Calculated properties

InGa5Bi6 (space group C2/m, monoclinic) was studied in r²SCAN, where its energy of mixing from InBi and GaBi in the P4/mmm structure equals 1.266 meV/atom.
Within MACE-MPA-0 (machine-learned potential), InGa2Bi3 (space group P2/m, monoclinic) (remark: doubtful) is found to have an energy of mixing from InBi and GaBi in the P4/mmm structure of 5.616 meV/atom.